The (101) face of Mo₄Ta₃ (space group I4/mmm, #139) (9.5 Å thick film) was studied in PET-MAD-S 1.6 (machine-learned potential), where its γ_surf equals 3.36 J m⁻².